Calculated properties

gas-phase formation of HfHF3 and SiF(CH3)3 from HfF4 and SiH(CH3)3 via ligand exchange; transition-state theory with Eckart tunneling on ωB97M-V//ωB97X-D3(BJ) (remark: not checked against measurements); common logarithm of the high-pressure limiting rate coefficient in cm³ molecule⁻¹ s⁻¹ at 100 °C: -25.0; common logarithm of the high-pressure limiting rate coefficient in cm³ molecule⁻¹ s⁻¹ at 200 °C: -22.8; common logarithm of the high-pressure limiting rate coefficient in cm³ molecule⁻¹ s⁻¹ at 300 °C: -21.3; common logarithm of the high-pressure limiting rate coefficient in cm³ molecule⁻¹ s⁻¹ at 400 °C: -20.3
gas-phase formation of WH2Cl4 and BH2Cl from WHCl5 and BH3 via ligand exchange; transition-state theory with Eckart tunneling on r2SCAN-D4//ωB97X-D3(BJ) (ωB97X-V for some structures) (remark: not checked against measurements; in ωB97M-V at 300 °C it's limited by collisions, so only an upper bound; overstated, as the saddle lies below the reactants; another path may be far faster); common logarithm of the high-pressure limiting rate coefficient in cm³ molecule⁻¹ s⁻¹ at 100 °C: -9.2; common logarithm of the high-pressure limiting rate coefficient in cm³ molecule⁻¹ s⁻¹ at 200 °C: -9.2; common logarithm of the high-pressure limiting rate coefficient in cm³ molecule⁻¹ s⁻¹ at 300 °C: -9.1; common logarithm of the high-pressure limiting rate coefficient in cm³ molecule⁻¹ s⁻¹ at 400 °C: -9.2
oxidative addition of SiH2Cl2 to Ir(hfac)(CO)2 in the gas phase, giving IrH(SiHCl2)(hfac)(CO)2, hfac: hexafluoroacetylacetonate; transition-state theory with Eckart tunneling on ωB97M-V//ωB97X-D3(BJ) (remark: this method missed its lab check on rates; may be far slower at low pressure); common logarithm of the high-pressure limiting rate coefficient in cm³ molecule⁻¹ s⁻¹ at 100 °C: -22.3; common logarithm of the high-pressure limiting rate coefficient in cm³ molecule⁻¹ s⁻¹ at 200 °C: -20.9; common logarithm of the high-pressure limiting rate coefficient in cm³ molecule⁻¹ s⁻¹ at 300 °C: -19.9; common logarithm of the high-pressure limiting rate coefficient in cm³ molecule⁻¹ s⁻¹ at 400 °C: -19.2
the gas-phase protolysis SiHCl2I + HI → SiHClI2 + HCl; transition-state theory with Eckart tunneling on PW6B95-D3(BJ)//ωB97X-D3(BJ) (remark: the same calculation in ωB97M-V missed its lab check on rates); common logarithm of the high-pressure limiting rate coefficient in cm³ molecule⁻¹ s⁻¹ at 100 °C: -35.3; common logarithm of the high-pressure limiting rate coefficient in cm³ molecule⁻¹ s⁻¹ at 200 °C: -30.6; common logarithm of the high-pressure limiting rate coefficient in cm³ molecule⁻¹ s⁻¹ at 300 °C: -27.6; common logarithm of the high-pressure limiting rate coefficient in cm³ molecule⁻¹ s⁻¹ at 400 °C: -25.4
the gas-phase ligand exchange Ir(acac)(cod) + AlI3 → Ir(cod)I + Al(acac)I2, acac: acetylacetonate, cod: 1,5-cyclooctadiene; transition-state theory with Eckart tunneling on ωB97M-V//ωB97X-D3(BJ) (remark: not checked against measurements; overstated, as the saddle lies below the reactants; the pair may be trapped as a complex); common logarithm of the high-pressure limiting rate coefficient in cm³ molecule⁻¹ s⁻¹ at 100 °C: -9.8; common logarithm of the high-pressure limiting rate coefficient in cm³ molecule⁻¹ s⁻¹ at 200 °C: -9.8; common logarithm of the high-pressure limiting rate coefficient in cm³ molecule⁻¹ s⁻¹ at 300 °C: -10.5; common logarithm of the high-pressure limiting rate coefficient in cm³ molecule⁻¹ s⁻¹ at 400 °C: -11.4
the gas-phase protolysis InH2F + H2 → InH3 + HF; transition-state theory with Eckart tunneling on PW6B95-D3(BJ)//ωB97X-D3(BJ) (remark: the same calculation in ωB97M-V missed its lab check on rates); common logarithm of the high-pressure limiting rate coefficient in cm³ molecule⁻¹ s⁻¹ at 100 °C: -23.1; common logarithm of the high-pressure limiting rate coefficient in cm³ molecule⁻¹ s⁻¹ at 200 °C: -20.7; common logarithm of the high-pressure limiting rate coefficient in cm³ molecule⁻¹ s⁻¹ at 300 °C: -19.2; common logarithm of the high-pressure limiting rate coefficient in cm³ molecule⁻¹ s⁻¹ at 400 °C: -18.1
gas-phase SiCl2(CH3)(N(CH3)2) + HCl ⟶ SiCl3N(CH3)2 + CH4; transition-state theory with Eckart tunneling on ωB97M-V//ωB97X-D3(BJ) (remark: this method missed its lab check on rates); common logarithm of the high-pressure limiting rate coefficient in cm³ molecule⁻¹ s⁻¹ at 100 °C: -41.1; common logarithm of the high-pressure limiting rate coefficient in cm³ molecule⁻¹ s⁻¹ at 200 °C: -35.4; common logarithm of the high-pressure limiting rate coefficient in cm³ molecule⁻¹ s⁻¹ at 300 °C: -31.6; common logarithm of the high-pressure limiting rate coefficient in cm³ molecule⁻¹ s⁻¹ at 400 °C: -28.9
the gas-phase abstraction Rh(EtCp)(cod) + CH3 → Rh(cyclo[C(CHCH3)CHCHCHCH])(cod) + CH4, cod: 1,5-cyclooctadiene; transition-state theory with Eckart tunneling on ωB97M-V//ωB97X-D3(BJ) (remark: not checked against measurements); common logarithm of the high-pressure limiting rate coefficient in cm³ molecule⁻¹ s⁻¹ at 100 °C: -18.4; common logarithm of the high-pressure limiting rate coefficient in cm³ molecule⁻¹ s⁻¹ at 200 °C: -17.5; common logarithm of the high-pressure limiting rate coefficient in cm³ molecule⁻¹ s⁻¹ at 300 °C: -16.8; common logarithm of the high-pressure limiting rate coefficient in cm³ molecule⁻¹ s⁻¹ at 400 °C: -16.2
gas-phase reaction Nb(OH)2Cl3 + H2O → Nb(OH)3Cl2 + HCl; transition-state theory with Eckart tunneling on PW6B95-D3(BJ)//ωB97X-D3(BJ) (remark: the same calculation in ωB97M-V missed its lab check on rates); common logarithm of the high-pressure limiting rate coefficient in cm³ molecule⁻¹ s⁻¹ at 100 °C: -15.1; common logarithm of the high-pressure limiting rate coefficient in cm³ molecule⁻¹ s⁻¹ at 200 °C: -14.7; common logarithm of the high-pressure limiting rate coefficient in cm³ molecule⁻¹ s⁻¹ at 300 °C: -14.4; common logarithm of the high-pressure limiting rate coefficient in cm³ molecule⁻¹ s⁻¹ at 400 °C: -14.1
the gas-phase ligand exchange SiH3OCH3 + BH3 → SiH4 + BH2OCH3; transition-state theory with Eckart tunneling on PBE0-D3(BJ)//ωB97X-D3(BJ) (remark: not checked against measurements; overstated, as the saddle lies below the reactants); common logarithm of the high-pressure limiting rate coefficient in cm³ molecule⁻¹ s⁻¹ at 100 °C: -11.2; common logarithm of the high-pressure limiting rate coefficient in cm³ molecule⁻¹ s⁻¹ at 200 °C: -11.7; common logarithm of the high-pressure limiting rate coefficient in cm³ molecule⁻¹ s⁻¹ at 300 °C: -12.0; common logarithm of the high-pressure limiting rate coefficient in cm³ molecule⁻¹ s⁻¹ at 400 °C: -12.3
gas-phase abstraction Ru(CH2CHCH2)2(cod) + CH3 → Ru(cyclo[CH2CH2CHCHCH2CHCHCH])(CH2CHCH2)2 + CH4, cod: 1,5-cyclooctadiene; transition-state theory with Eckart tunneling on ωB97M-V//ωB97X-D3(BJ) (remark: not checked against measurements); common logarithm of the high-pressure limiting rate coefficient in cm³ molecule⁻¹ s⁻¹ at 100 °C: -17.4; common logarithm of the high-pressure limiting rate coefficient in cm³ molecule⁻¹ s⁻¹ at 200 °C: -16.6; common logarithm of the high-pressure limiting rate coefficient in cm³ molecule⁻¹ s⁻¹ at 300 °C: -16.0; common logarithm of the high-pressure limiting rate coefficient in cm³ molecule⁻¹ s⁻¹ at 400 °C: -15.5
Al(N(CH3)2)3 + NH2 → Al(CH3NCH2)(N(CH3)2)2 + NH3 in the gas phase; transition-state theory with Eckart tunneling on ωB97M-V//ωB97X-D3(BJ) (remark: in ωB97M-V at 300 °C it's limited by collisions, so only an upper bound; overstated, as the saddle lies below the reactants); common logarithm of the high-pressure limiting rate coefficient in cm³ molecule⁻¹ s⁻¹ at 100 °C: -9.2; common logarithm of the high-pressure limiting rate coefficient in cm³ molecule⁻¹ s⁻¹ at 200 °C: -9.2; common logarithm of the high-pressure limiting rate coefficient in cm³ molecule⁻¹ s⁻¹ at 300 °C: -9.1; common logarithm of the high-pressure limiting rate coefficient in cm³ molecule⁻¹ s⁻¹ at 400 °C: -9.1
gas-phase reaction Hf(CH3O)I3 + CH3OH → Hf(CH3O)2I2 + HI; transition-state theory with Eckart tunneling on PBE0-D3(BJ)//ωB97X-D3(BJ) (remark: the same calculation in ωB97M-V missed its lab check on rates); common logarithm of the high-pressure limiting rate coefficient in cm³ molecule⁻¹ s⁻¹ at 100 °C: -15.2; common logarithm of the high-pressure limiting rate coefficient in cm³ molecule⁻¹ s⁻¹ at 200 °C: -14.9; common logarithm of the high-pressure limiting rate coefficient in cm³ molecule⁻¹ s⁻¹ at 300 °C: -14.8; common logarithm of the high-pressure limiting rate coefficient in cm³ molecule⁻¹ s⁻¹ at 400 °C: -14.6
protolytic cleavage of a ligand from TaI5 by HN(CH3)2 yielding Ta(N(CH3)2)I4 and HI in the gas phase; transition-state theory with Eckart tunneling on PBE0-D3(BJ)//ωB97X-D3(BJ) (remark: the same calculation in ωB97M-V missed its lab check on rates; part of the path wasn't followed, so the barrier may be higher); common logarithm of the high-pressure limiting rate coefficient in cm³ molecule⁻¹ s⁻¹ at 100 °C: -17.5; common logarithm of the high-pressure limiting rate coefficient in cm³ molecule⁻¹ s⁻¹ at 200 °C: -17.1; common logarithm of the high-pressure limiting rate coefficient in cm³ molecule⁻¹ s⁻¹ at 300 °C: -16.7; common logarithm of the high-pressure limiting rate coefficient in cm³ molecule⁻¹ s⁻¹ at 400 °C: -16.5
gas-phase ligand exchange Ru(CH3)Cp(CO)2 + GeH4 → RuHCp(CO)2 + GeH3CH3; transition-state theory with Eckart tunneling on PBE0-D3(BJ)//ωB97X-D3(BJ) (remark: not checked against measurements; part of the path wasn't followed, so the barrier may be higher; a far lower saddle may exist); common logarithm of the high-pressure limiting rate coefficient in cm³ molecule⁻¹ s⁻¹ at 100 °C: -39.0; common logarithm of the high-pressure limiting rate coefficient in cm³ molecule⁻¹ s⁻¹ at 200 °C: -33.7; common logarithm of the high-pressure limiting rate coefficient in cm³ molecule⁻¹ s⁻¹ at 300 °C: -30.2; common logarithm of the high-pressure limiting rate coefficient in cm³ molecule⁻¹ s⁻¹ at 400 °C: -27.7
gas-phase abstraction reaction of ReF6 with CH3 to give ReF5 and CH3F; transition-state theory with Eckart tunneling on PBE0-D3(BJ)//ωB97X-D3(BJ) (remark: not checked against measurements; strong spin-orbit coupling is left out); common logarithm of the high-pressure limiting rate coefficient in cm³ molecule⁻¹ s⁻¹ at 100 °C: -11.3; common logarithm of the high-pressure limiting rate coefficient in cm³ molecule⁻¹ s⁻¹ at 200 °C: -11.4; common logarithm of the high-pressure limiting rate coefficient in cm³ molecule⁻¹ s⁻¹ at 300 °C: -11.5; common logarithm of the high-pressure limiting rate coefficient in cm³ molecule⁻¹ s⁻¹ at 400 °C: -11.5